A C atom (bonded to 3 H and C; one of 2 alike) of intact adsorbed AlMe2(OiPr) on β-Si3N4(0001) slab terminated by 6.0 NH2 and 6.0 NH per square nanometer of surface (coverage = 0.67/nm2) was studied in HSE06 ΔSCF on r2SCAN+rVV10 geometries (remark: its lab check passed, but had no case like this), where its binding energy E_b of the carbon 1s level with respect to the vacuum level of the surface without adsorbates (calibrated to one measured line) equals 288.46 eV.
Ge on Si's site next to a vacancy of O in α-quartz SiO2 (P3221) (charge -1, spin 1/2, about C1 symmetry, nucleus: O with 1 Si at 1.58 Å and 1 Ge at 1.84 Å, 1.84 Å from the atom with the most spin) was studied in HSE06 hybrid DFT (remark: a lower, rearranged state exists), where its principal component of A(¹⁷O) with the smallest absolute value equals -22.5 MHz, its principal component of A(¹⁷O) with the second-largest magnitude equals -23.3 MHz, its ¹⁷O HFC principal value A_ii (greatest in magnitude) equals -34.7 MHz and its A_iso^core(¹⁷O) equals 2.13 MHz.
the reaction RuCp2* → Ru(Cp)* + (Cp)* on Ru(10-15) was studied in harmonic transition-state theory on rev-vdW-DF2 (remark: this method missed its lab check on barriers; DFT didn't follow the whole path), where its log10(k_1/s⁻¹), forward step, T = 200 °C equals 11.4, its log10(k_1/s⁻¹), forward step, T = 300 °C equals 11.5, its log10(k_1/s⁻¹), forward step, T = 400 °C equals 11.6, its log10 of the backward rate constant in site⁻¹ s⁻¹ at 300 °C and unit coverages equals -3.1 and its log10 of the reaction probability per gas-surface collision at 300 °C equals 0.0.
the electron-attachment-induced fragmentation of vapor-phase MoF2Cl into MoFCl⁻ and neutral F was studied in B2GP-PLYP-D3(BJ)//ωB97X-D3(BJ) (remark: not checked against measurements), where its thermodynamic threshold energy at 0 K equals 3.44 eV.
the gas-phase dissociative ionization e⁻ + Nb(O)Me → NbO + CH3⁺ + 2 e⁻ was studied in r2SCAN-D4//ωB97X-D3(BJ) (remark: not checked against measurements), where its thermodynamic threshold energy at 0 K equals 12.61 eV.
Within HSE06 hybrid DFT, silicon adatom on a free-standing trigonal-prismatic (2H) MoTe2 monolayer is found to have a maximum stable defect charge q_max of 2 e and a most negative stable charge state of -1 e.
gaseous WO2Cl⁺ (cation of: chlorodioxotungsten) was studied in ωB97M-V//ωB97X-D3(BJ), where its ground-state 2S + 1 value equals 1.
the reaction SiHF* → SiH* + F* on Si-terminated C54-TiSi2(111) precovered with 17.6 Si per nm² (1.36 nm² cell) was studied in harmonic transition-state theory on optB88-vdW//rev-vdW-DF2 (remark: the same calculation in rev-vdW-DF2 missed its lab check on clean surfaces' barriers; the surface itself rearranges; the layer rearranges into a lower form than its reference; the layer has a lower arrangement that the search missed; the search may have missed a lower arrangement of the layer), where its log10(k_1/s⁻¹), forward step, T = 200 °C equals 1.7, its log10(k_1/s⁻¹), forward step, T = 300 °C equals 3.7 and its log10(k_1/s⁻¹), forward step, T = 400 °C equals 5.0.
the gas-phase reaction AlH2(OtBu) → AlH2 + OtBu was studied in a collision-limit estimate on ωB97M-V//PBE0-D3(BJ) (remark: not checked against measurements), where its log10 of an upper bound on the high-pressure rate constant in s⁻¹ at 200 °C equals -35.9, its log10 of an upper bound on the high-pressure rate constant in s⁻¹ at 300 °C equals -26.4 and its log10 of an upper bound on the high-pressure rate constant in s⁻¹ at 400 °C equals -19.7.
the gas-phase reaction W(NMe2)6 + H2O → W(NMe2)5(OH) + HNMe2 was studied in PBE0-D3(BJ), where its modulus of the imaginary harmonic frequency of the transition structure equals 347 1/cm, its d(O-H) of the breaking bond in the transition state equals 1.265 Å, its d(W-N) of the breaking bond in the transition state equals 2.349 Å, its d_TS(N-H), forming bond equals 1.166 Å and its d_TS(W-O), forming bond equals 2.574 Å.
the second transition state in the aqueous cleavage of the Si-O bond of Si(OH)3-OAl(OH)2(H2O) (a cluster model of a silicate of Al) by HF (3 further explicit waters, etchant at 1 mol/L, associative path; at this point: 2 H transfers) was studied in ωB97M-V/SMD//B3LYP-D4, where its Si-O WBO (bond to leaving group) equals 0.74, its IAO charge on the central Si atom equals 1.90 e and its IAO charge on the leaving O equals -1.08 e.
Within DFT (PBEsol), a calcium-for-gallium substitution (Ca_{Ga}) in monoclinic gallium oxide (Ga_oct site, defect charge -1) is found to have a distance between Ca and its nearest O neighbour of 2.16 Å, a bond-stretching force constant k between Ca and its nearest O neighbor of 6.9 eV/Å², a calcium–oxygen separation for the 2nd to 3rd closest neighbouring oxygen atoms of 2.19 Å, a Ca–O stretching force constant for the 2nd to 3rd nearest O atoms of 5.8 eV/Å², a Ca–O distance (4th nearest O atom) of 2.27 Å and a k_stretch(Ca–O) for the 4th nearest O of 3.9 eV/Å².
Within r2SCAN+rVV10, the reaction Si-O + H2 → Si-H + H-O of one molecule with one Si-O bond in low-k organosilicate glass (SiCOH) with a 1:1 CH3:Si ratio (Si22C22O33H66 supercell) (in the product state for one 1.63 Å bond selected for its low-energy transition state, attacked Si coordinated to 3 O and 1 C, leaving O to 2 Si at 132° to that bond) (remark: the glass is a bond-switching model) is found to have a distance of the departing oxygen atom from the attacked silicon atom of 3.38 Å, a d(Si–H) between the attacked atom and the attacking atom from the molecule of 1.47 Å, a H–H separation between the attacking and transferring atoms of the molecule of 2.49 Å and a d(O_leaving–H_transferred) of 0.97 Å.
Within PBE0-D3(BJ)//ωB97X-D3(BJ), the gas-phase ligand exchange Si(CH3)4 + SiH2Cl2 → SiCl(CH3)3 + SiH2ClCH3 (remark: not checked against measurements) is found to have an activation enthalpy ΔH‡ at 298 K for the singlet pathway from isolated reactants of 211.3 kJ mol⁻¹.
Within r2SCAN+rVV10, ZrO2 in the polar orthorhombic Pca2_1 phase (+1% biaxially strained (111) film, homogeneous polarization reversal, O ions traversing the metal planes, Pbcm path) is found to have an average volume per cation in the transition-state structure of 33.66 Å^3 and a calculated band-gap energy (at the transition state) of 4.5 eV.
The intrinsic stacking fault on (111) in SiC (F-43m) (under 3% tensile strain along the plane's normal, counting the work against that constant stress, repeated every 52 Å) was studied in r2SCAN meta-GGA (remark: not checked against measurements; a shift away from the gap comes only from the repetition; not converged with the faults' spacing), where its calculated band-gap shrinkage equals 0.012 eV, its VBM shift relative to the perfect crystal equals 0.046 eV and its E_CBM − E_CBM(perfect crystal) equals 0.034 eV.